crystal	space group	case	method	volume change at 1% tensile strain [%]	volume change at 2.5% tensile strain [%]	volume change at 5% tensile strain [%]	volume change at 7.5% tensile strain [%]	volume change at 10% tensile strain [%]	volume change at 12.5% tensile strain [%]
aluminum nitride	P63mc, hexagonal	periodically ordered alloy containing 1 Sc_Al per 2 Al lattice sites, wurtzite-type, uncharged AlScN2 cell in space group P3m1 with full (0001) monolayers of Sc, [0001] tensile loading with all other stresses relaxed to zero	r2SCAN	0.4	0.9	2.0	3.2	4.5	6.1